{"compound": "Al–Cl bond cleavage in adsorbed Al(N(CH₃)₂)Cl to give adsorbed Al(N(CH₃)₂) and Cl on Al/Rh-terminated RhAl(110)", "method": "rev-vdW-DF2", "remark": "this method puts whole depositions too far uphill", "ΔE_r (each adsorbed species calculated separately) [eV]": 0.45}
{"compound": "amorphous InGaZnO₄ quenched at 270 K/ps", "system": "O atom (bonded to 2 In and 1 Zn; to 2 In and 2 Zn without the defect; 2.32 Å from the defect) at an O vacancy holding one H (charge -1; as H on metal; the missing O was bonded to 2 In and 1 Ga; nearest metals Zn at 1.7 Å, In at 2.0 Å, In at 2.5 Å, Zn at 3.0 Å and Ga at 3.5 Å)", "method": "HSE06 on r2SCAN geometries", "remark": "such values missed their lab check; a learned potential made the glass; it may ionize in a larger cell; metals trap two of the electrons, and in HSE06 such forms are almost never as stable as charge +1", "NQCC C_Q for ¹⁷O [MHz]": 6.66}
{"compound": "dissociative electron capture by gaseous Ta(SiCl₃)Cl₄ to give Ta(SiCl₃)Cl₃ + Cl⁻", "method": "r2SCAN-D4//ωB97X-D3(BJ)", "remark": "not checked against measurements", "minimum energy thermochemically required for the reaction at 0 K [eV]": 0.29}
{"compound": "single Co atom on freestanding monolayer 1H-WSe₂ with an O_Se substitutional defect in the upper face", "method": "rev-vdW-DF2 on r2SCAN+rVV10 geometries", "remark": "the same calculation in r2SCAN+rVV10 missed its lab check", "E_ads at the most favorable site, referenced to the isolated atom, positive for binding [eV]": 2.22, "transition-state energy relative to the isolated atom, for passage through the sheet [eV]": -0.53, "most favorable site energy, adatom on the perfect sheet as reference [eV]": -0.15, "energy change from an adatom on the pristine sheet to the transition state for crossing the sheet [eV]": 1.54}